Q: What does HSE06 give for an O vacancy with added 2 F near the interface of amorphous La2O3 on amorphous SiO2 (0.5 Å into the amorphous La2O3 from interface 1) (remark: one site in one model; a metastable level; this method missed its lab check)?
A: The E(-1/-2) − E_V, with E_V of amorphous La2O3 is 2.49 eV.

Q: What does r²SCAN give for H interstitial near the amorphous La2O3/amorphous HfO2 interface (3.8 Å from interface 1 in a-HfO2, bonded to 1 O for q = +1 and to 2 Hf + 2 La for q = -1) (remark: one site in one model; a metastable level in HSE06; its depth differs with its charge; the same calculation in HSE06 missed its lab check)?
A: The E(0/-1) − E_V, with E_V of amorphous La2O3 is 0.54 eV.